DFT results

Calculations on CoNbO4 (C2/m, #12) (element: Nb) with r2SCAN, with a core hole yield a mean Nb 3d5/2 BE (with core hole) of 205.25 eV and a largest Nb 3d5/2 core-level shift between any two sites of 0.00 eV.